First-principles data

Compound & Symmetry & Functional & Result \\
\hline
Ga$_5$Ni$_3$Sc$_2$ & Cmc2$_1$ & DFT (r2SCAN) & states at the Fermi level per eV per atom of its element (Sc 3d) 0.59; states at the Fermi level per eV per atom of its element (Ni 3d) 0.36; states at the Fermi level per eV per atom of its element (Ga 4s) 0.034; states at the Fermi level per eV per atom of its element (Ga 4p) 0.27 \\
Ni$_2$MnCr & I$\bar{4}$m2 & DFT (r2SCAN) & states at the Fermi level per eV per atom of its element (Cr 3d) 1.02; states at the Fermi level per eV per atom of its element (Mn 3d) 0.38; states at the Fermi level per eV per atom of its element (Ni 3d) 1.18 \\
La2CuIn8 & P4/mmm & DFT (r2SCAN) & states at the Fermi level per eV per atom of its element (La 5d) 0.51; states at the Fermi level per eV per atom of its element (La 4f) 0.13; states at the Fermi level per eV per atom of its element (Cu 3d) 0.11; states at the Fermi level per eV per atom of its element (In 5s) 0.083; states at the Fermi level per eV per atom of its element (In 5p) 0.28 \\
Ga$_3$ZnGd$_2$ & Cm & DFT (r2SCAN) & states at the Fermi level per eV per atom of its element (Gd 5d) 0.38; states at the Fermi level per eV per atom of its element (Gd 4f) 0.020; states at the Fermi level per eV per atom of its element (Zn 3d) 0.008; states at the Fermi level per eV per atom of its element (Ga 4s) 0.014; states at the Fermi level per eV per atom of its element (Ga 4p) 0.13 \\
Cu$_5$Sc$_4$Sr & P4/mmm & DFT (r2SCAN) & states at the Fermi level per eV per atom of its element (Sr 4d) 0.77; states at the Fermi level per eV per atom of its element (Sc 3d) 0.84; states at the Fermi level per eV per atom of its element (Cu 3d) 0.096 \\
Al$_3$W$_2$Ta$_4$C$_3$ & C2/c & DFT (r2SCAN) & states at the Fermi level per eV per atom of its element (Ta 5d) 0.44; states at the Fermi level per eV per atom of its element (W 5d) 0.61; states at the Fermi level per eV per atom of its element (Al 3p) 0.079; states at the Fermi level per eV per atom of its element (C 2p) 0.067 \\
Ta3MoS8 & Cm & r2SCAN+rVV10 & states at the Fermi level per eV per atom of its element (Ta 5d) 0.43; states at the Fermi level per eV per atom of its element (Mo 4d) 0.75; states at the Fermi level per eV per atom of its element (S 3p) 0.074 \\
ordered HgSe$_{0.75}$S$_{0.25}$ & Pmn2$_1$ & r2SCAN+rVV10 & states at the Fermi level per eV per atom of its element (Hg 5d) 0.001; states at the Fermi level per eV per atom of its element (Se 4p) 0.009; states at the Fermi level per eV per atom of its element (S 3p) 0.008 \\